Calculated properties

isolated neutral Tc–Ir diatomic system, stationary Ir atom bombarded by Tc at the stated lab energy, classical treatment, repulsive wall only, lowest state found by scalar-relativistic r²SCAN (remark: not checked against measurements) => Sn at 151 eV 325 eV Å², Sn at 453 eV 668 eV Å², Sn at 1509 eV 1340 eV Å², Sn at 4528 eV 2260 eV Å²